{"compound": "ordered In0.75Ga0.25As", "space_group": "P-43m", "system": "V_Ga^0 center, 32 atoms/cell", "method": "DFT (PBE)", "mean outward displacement of first-shell atoms from the defect site [Å]": -0.258, "largest atomic shift in the host crystal [Å]": 0.258}
{"compound": "Sn2SiGeO8", "space_group": "Immm", "system": "V_Sn^0 center, 24-site supercell, all Δμ = 0 relative to the elemental phases", "method": "LAK", "remark": "doubtful: it includes the strain energy of another functional's geometry", "E_f [eV]": 11.45}
{"compound": "tungsten telluride WTe2", "system": "sheet", "method": "DFT (PBE)", "electron affinity (EA) [eV]": 3.47}
{"compound": "GaBAl2As2Sb2", "space_group": "Cm", "system": "(010) surface, 10.0 Å film", "method": "DFT (r2SCAN)", "remark": "doubtful: it includes the strain energy of another functional's geometry", "surface energy σ [J/m2]": 0.64}
{"compound": "orthorhombic GeS", "space_group": "Pnma", "method": "HSE03", "calculated band gap E_g [eV]": 1.49, "experiment": "band gap 1.65 eV"}
{"compound": "sodium lithium niobium oxide NaLiNb2O6", "space_group": "R3", "method": "DFT (PBE)", "remark": "doubtful: it includes the strain energy of another functional's geometry", "LiNbO3–NaNbO3 mixing energy (R3c endmembers as reference) [meV atom⁻¹]": 15.71}
{"compound": "rock-salt PbSe", "space_group": "Fm-3m", "system": "(001) slab, 9.2 Å slab", "method": "DFT (PBEsol)", "electron affinity (EA) [eV]": 3.77, "experiment": "PbSe (Fm-3m): electron affinity 4.2 eV"}
{"compound": "Ti4GaC2Bi", "space_group": "P-6m2", "system": "neutral Ga-on-C antisite, 32-atom cell", "method": "DFT (PBE)", "mean outward displacement of first-shell atoms from the defect site [Å]": 0.236, "largest atomic shift in the host crystal [Å]": 0.246}
{"compound": "In-Sn compound InSn", "space_group": "P6_3/mmc", "method": "DFT (r2SCAN)", "mean atomic volume [Å³/atom]": 28.8}
{"compound": "Cd2Sn2Hg4Te7S", "space_group": "I4/mmm", "method": "DFT (PBEsol)", "density [g cm⁻³]": 8.360, "mean distance to the closest neighbouring atom [Å]": 2.926, "cell length a [Å]": 6.012, "lattice constant c [Å]": 24.07, "average distance from Te to its 6 nearest neighbors [Å]": 3.023, "average distance from S to its 6 nearest neighbors [Å]": 2.907}
{"compound": "Mg2ZnHgSeTe3", "space_group": "Pm", "method": "DFT (PBEsol)", "remark": "doubtful: the gap is so narrow that the bands may be inverted", "m_h* (harmonic average over directions) [mₑ]": 0.094}
{"compound": "iridium platinum silicide IrPtSi2", "space_group": "P2_1/m", "method": "DFT (PBE)", "minimum distance between any two atoms [Å]": 2.409}
{"compound": "Pt2ZnHgSi4", "space_group": "P-3m1", "method": "DFT (PBEsol)", "mean atomic volume [Å³/atom]": 17.6}
{"compound": "ScInGa2O6", "space_group": "R3", "method": "DFT (PBEsol)", "cell length a [Å]": 5.193, "lattice constant c [Å]": 14.04, "density [g cm⁻³]": 6.008, "mean distance to the closest neighbouring atom [Å]": 1.977, "average distance from Ga to its 6 nearest neighbors [Å]": 2.013}
{"compound": "TiGeO4", "space_group": "Cmmm", "system": "(010) slab, 13.0 Å slab", "method": "DFT (PBEsol)", "remark": "doubtful: it includes the strain energy of another functional's geometry", "surface energy σ [J/m2]": 1.02}
{"compound": "Hf3SSe5", "space_group": "Cm", "system": "sheet, 3 layers thick", "method": "r2SCAN+D3(BJ)", "calculated band gap E_g [eV]": 0.93}
{"compound": "B2 CoFe", "system": "(110) slab, 7.9 Å slab", "method": "DFT (PBEsol)", "density of states within about 0.2 eV of the Fermi energy [states/eV per atom]": 0.713, "maximum atom-resolved spin moment [μB]": 2.833}
{"compound": "magnesium cadmium cobalt oxide MgCd2Co3O6", "space_group": "Cm", "method": "DFT (PBE)", "remark": "doubtful", "density of states within about 0.4 eV of the Fermi energy [states/eV per atom]": 0.518}
{"compound": "Ga2SbBi", "space_group": "I-42d", "system": "(110) slab, 8.9 Å slab", "method": "hybrid DFT (HSE06)", "ionization potential (IP) [eV]": 4.56}
{"compound": "Ag", "space_group": "Cmcm", "method": "LAK", "calculated band gap E_g [eV]": 0.00, "experiment": "Ag (phase not stated): band gap 0 eV (a metal, no gap)"}
{"compound": "copper gallium tungsten oxide CuGaW2O8", "space_group": "P2", "system": "Cu_W^0 center (6-fold site), 24 atoms/cell", "method": "DFT (PBEsol)", "mean outward displacement of first-shell atoms from the defect site [Å]": 0.080, "largest atomic shift in the host crystal [Å]": 0.153}
{"compound": "PbGe2SeTe2", "space_group": "P3m1", "system": "V_Te^0 center (6-fold site), 24-site supercell, all Δμ = 0 relative to the elemental phases", "method": "DFT (PBEsol)", "E_f [eV]": 2.25}
{"compound": "HfVO4", "space_group": "Pc", "method": "SCAN", "remark": "doubtful: it includes the strain energy of another functional's geometry", "formation energy per atom [eV per atom]": -3.28}
{"compound": "silver palladium hydride Ag2PdH4", "space_group": "I4/mmm", "method": "DFT (PBEsol)", "density of states within about 0.4 eV of the Fermi energy [states/eV per atom]": 0.061, "largest normal-mode wavenumber at the simulation cell's Brillouin-zone center [cm^-1]": 1672}
{"compound": "ordered Si0.5Ge0.5", "space_group": "Pmma", "method": "HSE06@PBE", "calculated E_g^dir [eV]": 1.136}
{"compound": "MgCdZn4O6", "space_group": "P3m1", "system": "neutral Zn vacancy (site 3 of 4), 36-atom cell", "method": "rVV10", "remark": "doubtful: the moment doesn't fit the electron count, so bands are partly filled on this k-mesh", "calculated E_LUMO − E_HOMO [eV]": 0.000}
{"compound": "CaSi2", "system": "(11-20) film, about 8 Å thick", "method": "DFT (PBE)", "density of states within about 0.2 eV of the Fermi energy [states/eV per atom]": 0.337}
{"compound": "yttrium rhodium silicide YRh2Si2", "space_group": "I4/mmm", "method": "DFT (r2SCAN)", "density of states within about 0.2 eV of the Fermi energy [states/eV per atom]": 0.411}
{"compound": "GeCSi6", "space_group": "Cm", "system": "(010) slab, 9.3 Å slab", "method": "DFT (PBEsol)", "remark": "doubtful: it includes the strain energy of another functional's geometry", "surface energy σ [J/m2]": 1.34}
{"compound": "magnesium aluminum hydride MgAl2H8", "system": "Pb_Al center in a sheet, substitution level 1/8", "method": "DFT (PBEsol)", "cell length a [Å]": 5.308, "thickness excluding van der Waals radii [Å]": 7.320, "average bond length at the dopant site (4 nearest neighbors) [Å]": 1.900, "change in the in-plane area per atom [%]": 4.019}
{"compound": "YNbO4", "space_group": "P21", "system": "(100) surface, 10.2 Å film", "method": "DFT (PBEsol)", "mean distance to the closest neighbouring atom [Å]": 1.987, "extent of the slab's atomic coordinates along the surface normal [Å]": 9.596, "minimum distance between any two atoms [Å]": 1.818}
{"compound": "AlInPAs", "space_group": "Pm", "method": "DFT (PBEsol)", "arithmetic mean of the Voigt and Reuss shear moduli [GPa]": 34.99, "Young's modulus (Voigt–Reuss–Hill average) [GPa]": 89.94, "In2PAs–Al2PAs mixing energy (Pmn21 endmembers as reference) [meV atom⁻¹]": 10.70}